{"formula": "methylated amorphous SiO2 with 2.8 × 10¹⁴ Si-CH3/cm² and 1.4 × 10¹⁴ OH/cm² (SiOCH model)", "case": "reaction O-H* + RuCpEt(CO)2 → O-RuEt(CO)2* + CpH (RuCpEt(CO)2 = dicarbonyl(cyclopentadienyl)(ethyl)ruthenium) at a full inhibitor layer of (dimethylamino)trimethylsilane (bound by SiMe3(NMe2) + H* → SiC3H9* + C2H7N; 0.7 per nm²), in-plane cell area 1.45 nm²", "xc": "rev-vdW-DF2//r2SCAN+rVV10", "remark": "not checked against measurements; one patch of a glass that a learned potential made; the slab may have a lower form", "TS energy relative to separated reactants [eV]": 1.11, "Ea from the adsorbed state [eV]": 1.68, "inhibitor-induced shift in transition-state energy (inhibited minus uninhibited surface, each at its best site) [eV]": 0.51, "final-state energy with products adsorbed, relative to reactants at infinite separation [eV]": 0.75, "ΔE_rxn (separated reactants → separated products) [eV]": 1.58}
{"formula": "Rh_i in amorphous Ta40W35Si25", "case": "inserted into the largest voids, then relaxed, average over sites", "xc": "DFT-r2SCAN", "remark": "a learned potential made the glass", "electrons lost by Rh at its resting site (Bader analysis) [e]": -1.44, "VB(Rh), relaxed site [Å3]": 18.0, "m_Rh at the local minimum [Bohr magnetons]": 0.0, "nearest-neighbor distance of Rh in the relaxed structure [Å]": 2.34}
{"formula": "SiH3SiH2_ad → SiH3_ad + SiH2_ad on ZrSi2(021) (Si-term., c < a < b)", "xc": "r2SCAN+rVV10//rev-vdW-DF2", "remark": "not checked against measurements", "ΔE of reaction with adsorbates at infinite separation [eV]": -0.89}
{"formula": "a vacancy of Mo in free-standing monolayer 2H-MoTe2", "xc": "r2SCAN+rVV10 + spin-orbit coupling", "remark": "such values missed their lab check", "(-2/-1) charge transition level above the VBM [eV]": 1.36, "(-2/-1) charge transition level below the CBM [eV]": -0.33, "(-1/-2) transition level referenced to vacuum [eV]": -3.58}
{"formula": "amorphous InGaZnO_x (In/Ga/Zn molar ratio 2/1/1)", "case": "Ga atom (bonded to 4 O at 1.83 to 1.87 Å), melt-quench model no. 5, without defects", "xc": "LAK on r2SCAN geometries", "remark": "such values missed their lab check; a learned potential made the glass", "⁷¹Ga quadrupole coupling constant (C_Q) [MHz]": 12.3}
{"formula": "clean Mo(110)", "case": "MoO2Cl2 adsorbed on a full inhibitor layer of aniline (bound by aniline → C6H6N* + ½ H2; 2.6 per nm²), in-plane cell area 1.54 nm²", "xc": "optB88-vdW//r2SCAN+rVV10", "remark": "not checked against measurements; the adsorbed precursor is ionized, so this holds only at about one per cell", "adsorption energy for molecular (undissociated) adsorption, negative if favourable [eV]": -1.16}
{"formula": "gas-phase proton-transfer reaction AlCl3 + HCOOH → Al(HCOO)Cl2 + HCl", "xc": "ωB97X-D3(BJ)", "length of the reacting Al–Cl bond in the first reactant [Å]": 2.07, "Mayer bond order of the reacting Al-Cl bond in the first reactant": 1.27, "Al partial charge in the first reactant (Hirshfeld scheme) [e]": 0.54, "bond distance d(H–O) (reactant 2, reacting bond) [Å]": 0.97, "Mayer bond order of the reacting H-O bond in the second reactant": 0.95}
{"formula": "cubic tungsten (W)", "sg": "Im-3m", "case": "S_{i} center", "xc": "RPBE", "remark": "not checked against measurements; may not be converged with the cell's size", "site energy of S relative to its most favourable site, E_f − E_f,min [eV]": 3.25}
{"formula": "α-PbO2-structured TiO2 with 2 Ti replaced by V and 2 O replaced by N in a cell of 8 formula units", "case": "most stable of the configurations tested, unstressed, P21 space group", "xc": "r2SCAN+rVV10", "remark": "not checked against measurements; the α-PbO2-type cell's phonons weren't tested", "average length of the bonds to titanium [Å]": 1.935, "ECN of Ti": 5.4, "average length of the bonds to vanadium [Å]": 1.844, "ECN of V": 4.5}
{"formula": "rutile TiO2 with 3 Sn for Ti in 8 formula units", "case": "one quasi-random cell, stress-free, space group Imm2, the ideal rutile cell's axes a ≤ b, single domain at 0 K and fixed strain", "xc": "r2SCAN+rVV10 with its own Born charges and ε∞", "remark": "this method missed its lab check; functionals give different space groups; the cell is polar, so this may be a frozen ferroelectric's response; undoped rutile TiO2 comes out much too soft", "static dielectric constant along a": 46.7, "εb(0)": 46.7, "static permittivity parallel to the c axis": 40.3}
{"formula": "gas-phase dissociative ionization e⁻ + SiMe3(NH2) → SiMe2(NH2) + CH3⁺ + 2 e⁻", "xc": "CCSD(T)//ωB97X-D3(BJ)", "remark": "not checked against measurements", "0 K thermochemical threshold energy [eV]": 13.70}
{"formula": "Si in place of Hf at the head-to-tail 90° domain wall on (011) in polar orthorhombic (Pca21) Hf0.5Zr0.5O2", "case": "a twin that exchanges b and c, by the operation (a,c,b), cations ordered in planes that alternate along a, charge 0, defect at (0, 0, 0) of the non-polar parent's cell, one defect per 75 Å² of wall", "xc": "HSE06 on r2SCAN+rVV10 geometries", "remark": "not checked against measurements", "magnitude of the energy change of the defect from one domain to the other [eV]": 0.002}
{"formula": "non-crystalline In-Ga oxide of metal composition In:Ga = 1:1", "case": "In atom (bonded to 6 O; 2.50 Å from the defect) at interstitial H (charge -1; as a hydroxyl; nearest metals In at 2.4 Å, In at 2.5 Å, Ga at 2.8 Å, In at 2.9 Å and In at 3.0 Å)", "xc": "HSE06 on r2SCAN geometries", "remark": "such values missed their lab check, which had only other elements; a learned potential made the glass; it may ionize in a larger cell; metals trap two of the electrons, and in HSE06 such forms are almost never as stable as charge +1; includes a lasting rearrangement of the glass", "indium-115 quadrupolar coupling C_Q [MHz]": -125}
{"formula": "amorphous Ga2O3", "case": "Ga atom (bonded to 5 O; 3.81 Å from the defect) at an O vacancy holding two H (charge +2; as one H on metal and a hydroxyl; the missing O was bonded to 3 Ga; nearest metals Ga at 1.8 Å, Ga at 1.9 Å, Ga at 2.4 Å, Ga at 3.1 Å and Ga at 3.5 Å)", "xc": "DFT-r2SCAN", "remark": "such values missed their lab check; a learned potential made the glass", "⁷¹Ga quadrupole coupling constant (C_Q) [MHz]": 15.2, "asymmetry parameter η of the electric field gradient tensor": 0.83}
{"formula": "fcc Al(111)/CsCl-type RuAl(110) interface", "case": "bottom layer first, 13 lower to 7 upper surface cells, strain at most 1.2%, close-packed rows parallel", "xc": "DFT-PBEsol", "remark": "the same calculation in r2SCAN missed its lab check; an idealized interface", "work of adhesion between the lower Al and the upper RuAl [J m-2]": 3.88}
{"formula": "S on Pt's site in free-standing monolayer 1T-PtS2", "xc": "dielectric-dependent range-separated hybrid r2SCAN", "equilibrium charge state at midgap [e]": 0.00, "maximum stable defect charge q_max [e]": 1, "lower end of the range of stable charges [e]": -1}
{"formula": "gas-phase reaction Bi(NEt2)3 → BiH(NEt2)2 + EtN=CHMe", "xc": "transition-state theory on ωB97M-V//PBE0-D3(BJ)", "remark": "not checked against measurements", "log10 k∞ (s⁻¹) at 200 °C": -11.1, "log10 k∞ (s⁻¹) at 300 °C": -6.8, "log10 k∞ (s⁻¹) at 400 °C": -3.8}
{"formula": "gas-phase proton-transfer reaction AlH(CH3)2 + CH3OH → AlH(CH3O)(CH3) + CH4", "xc": "PBE0-D3(BJ)//ωB97X-D3(BJ)", "remark": "the same calculation in ωB97M-V missed its lab check on activation energies", "enthalpy of the singlet transition state relative to the separated reactants at 298 K [kJ/mol]": -29.6}
{"formula": "monoclinic hafnia", "sg": "P2_1/c", "case": "V_{Hf} center, charge -3, spin 1/2, about C1 symmetry, nucleus: O with 4 Hf at 2.17 to 2.29 Å and 1 O at 2.20 Å, 2.2 Å from the atom with the most spin", "xc": "DFT-HSE06", "remark": "this charge is never the stable one", "¹⁷O HFC principal value Aii (lowest in magnitude) [MHz]": -25.8, "¹⁷O principal hyperfine coupling constant (middle by magnitude) [MHz]": -26.3, "largest-magnitude principal value of the ¹⁷O hyperfine tensor [MHz]": -125, "core contribution to the ¹⁷O Fermi contact term [MHz]": 27.7}
{"formula": "polar orthorhombic (Pca21) ZrO2 with Ce on 25% of the cation sites", "case": "stress-free, one quasi-random Zr24Ce8O64 cell", "xc": "r2SCAN+rVV10", "remark": "the polar phase is strongly distorted", "mass density ρ [g/cm^3]": 6.281, "effective polar phonon frequency ω_eff [cm-1]": 246}
{"formula": "Co(CH2CHCH2)(CO)3 adsorbed on CoAl(110) exposing both Al and Co atoms", "xc": "r2SCAN+rVV10//rev-vdW-DF2", "remark": "the same calculation in rev-vdW-DF2 missed its lab check; the slab's lower magnetic state isn't used", "binding energy to the surface (negative if bound) [eV]": -0.81, "formation energy taking Co(s), CH4(g), H2O(g) and H2(g) as the reference states [eV]": 9.61}
{"formula": "two-atom system of uncharged Te and Re in free space", "case": "collision: head-on, energy: CM frame, electronic state: lowest found", "xc": "scalar-relativistic Hartree-Fock", "remark": "not checked against measurements", "distance of closest approach at 1000 eV [Å]": 0.754, "distance of closest approach at 3000 eV [Å]": 0.555}
{"formula": "Σ3 (110) twist grain boundary in rock-salt ZrN", "xc": "DFT-r2SCAN", "closest N-N approach [Å]": 3.01, "smallest distance between an nitrogen atom and any zirconium atom [Å]": 2.13, "closest Zr-Zr approach [Å]": 3.10}
{"formula": "germanium (Ge)", "case": "V_{Ge}-H_{i}, spin state with total moment 1 μB for defect charge 0 and 0 μB for defect charge -1", "xc": "DD-r2SCAN", "remark": "the spin is unsure", "total mass-weighted distortion ΔQ (0/-1) [amu^½ Å]": 2.45, "largest atomic displacement between the 0 and -1 charge states [Å]": 0.22}